Calculated properties

With r²SCAN, we obtain for In4Ir2Mn [R-3m, #166] (remark: not the ground state) a calculated electronic band gap of 0.00 eV.
Calculations on Ga6IrTeSe [P-62m] with LDA yield a calculated electronic band gap of 0.00 eV.